We ran r2SCAN+rVV10 on MoP(10-10) grown on Sc2O3(100) (remark: this method failed a lab check: work of separation) and found that its ideal work of separation is 1.28 J/m^2.

We ran r2SCAN+rVV10 with HSE06 band edges on the BaO(001)–Rh(001) interface and found that its Schottky barrier height for electrons is 1.49 eV.

We ran r2SCAN+rVV10 with HSE06 band edges on I4/mmm BaO2(110) on R-3m Bi2Se3(0001) and found that its hole barrier from BaO2 into Bi2Se3 is 0.0356 eV and its electron barrier from Bi2Se3 into BaO2 is 3.67 eV.

We ran r2SCAN+rVV10 on hexagonal NbN(10-11) grown on Ca3BiN(110) (remark: this method failed a lab check: work of separation) and found that its ideal work of separation is 1.93 J/m^2.

When the Ag(Sb) alloy at 800 K is calculated with r2SCAN meta-GGA, the grain boundary segregation free energy is -0.148 eV, the minimum segregation energy is -0.431 eV and the solute misfit volume is 8.05 Å3.

When P-43n Ag3PO4(110) on F-43m InP(110) is calculated with r2SCAN+rVV10 with HSE06 band edges, the hole barrier from Ag3PO4 into InP is -0.353 eV and the electron barrier from InP into Ag3PO4 is 0.0344 eV.

When hexagonal NbN(10-10) grown on CuScS2(11-20) is calculated with r2SCAN+rVV10, the minimum interfacial distance is 1.76 Å and the interface dipole Δ is 0.878 eV.

When Fm-3m Au(111) on I41/amd ThSiO4(110) is calculated with r2SCAN+rVV10, the minimum interfacial distance is 2.41 Å and the interface dipole Δ is 0.483 eV.

When monolayer antimonene stacked on monolayer GaSe is calculated with r2SCAN+rVV10 with HSE06 band edges, the electron barrier from GaSe into antimonene is -0.0382 eV.

When In0.9375Ga0.0625As/In0.8125Al0.1875As0.5625P0.4375 on In0.75Al0.25As(001) is calculated with HSE06 with spin–orbit coupling, the electron barrier from In0.9375Ga0.0625As into In0.8125Al0.1875As0.5625P0.4375 is 0.450 eV, the hole barrier from In0.9375Ga0.0625As into In0.8125Al0.1875As0.5625P0.4375 is 0.293 eV, the calculated band gap Eg of In0.9375Ga0.0625As is 0.333 eV and the calculated band gap Eg of In0.8125Al0.1875As0.5625P0.4375 is 1.08 eV.

We ran r2SCAN+rVV10 with HSE06 band edges on monolayer CdBr2 stacked on monolayer MoSi2N4 (remark: this method failed a lab check: barrier for holes) and found that its hole barrier from MoSi2N4 into CdBr2 is 1.96 eV.

We ran r2SCAN+rVV10 on the Sc2O3(110)–Cd(0001) interface (remark: this method failed a lab check: a work of adhesion's change between two substrates) and found that its ideal work of separation is 0.710 J/m^2, its adhesion work (no more than twice the surface energy of the metal) is 0.711 J/m^2 and its equilibrium contact angle is 56.8 degrees.